DFT results

According to AM05, PbCdAg₂S₂Se₂ (Fmm2) has an average volume per atom of 26.6 A^3/atom.